G₀W₀@r²SCAN predicts that orthorhombic magnesium niobium nitride Mg₂NbN₃ (Cmc2₁) has an onset energy of fast electron-initiated impact ionization (G0W0) of 7.48 eV, a G0W0 onset of fast hole-initiated impact ionisation of 12.3 eV, a G0W0 quasiparticle lifetime of electrons 15 eV above the conduction band minimum of 0.75 fs and a calculated G₀W₀ bandgap E_g entering the impact ionisation rates of 4.16 eV.
G₀W₀@r²SCAN gives SbAsSe3 (Pnma) an onset energy of fast electron-initiated impact ionization (G0W0) of 3.79 eV, a calculated G₀W₀ bandgap E_g entering the impact ionisation rates of 0.88 eV, a G0W0 onset of fast hole-initiated impact ionisation of 3.4 eV and a G0W0 quasiparticle lifetime of electrons 15 eV above the conduction band minimum of 0.50 fs.
G₀W₀@r²SCAN gives Zn2TeS (P-4m2) an onset energy of fast electron-initiated impact ionization (G0W0) of 7.5 eV, a calculated G₀W₀ bandgap E_g entering the impact ionisation rates of 2.27 eV, a G0W0 onset of fast hole-initiated impact ionisation of 10.9 eV and a G0W0 quasiparticle lifetime of electrons 15 eV above the conduction band minimum of 0.66 fs. Experimentally, ZnS0.5Te0.5 (alloy) has a band gap of 2.36 eV.
G₀W₀@r²SCAN predicts that triclinic barium arsenide BaAs₈ (P1̄) has an onset energy of fast electron-initiated impact ionization (G0W0) of 3.99 eV, a calculated G₀W₀ bandgap E_g entering the impact ionisation rates of 1.06 eV, a G0W0 onset of fast hole-initiated impact ionisation of 3.6 eV and a G0W0 quasiparticle lifetime of electrons 15 eV above the conduction band minimum of 0.46 fs.